Calculated properties

clean Rh(111), surface Rh atom (bonded to 9 Rh, and to Ru of the adsorbate; level with the adsorbate-free surface's top heavy atom) beside the adsorbed product of the step Ru(dmbd)(CO)3 → Ru(dmbd)(CO)2* + CO* (dmbd = 2,3-dimethylbutadiene), coverage 1.01 per nm² / r²SCAN on r²SCAN+rVV10 geometries (remark: the product may have lower forms) / ground-state QTAIM charge of Rh: -0.12 e / Bader atomic charge q(Rh) in the core-hole final state, hole charge counted: -0.22 e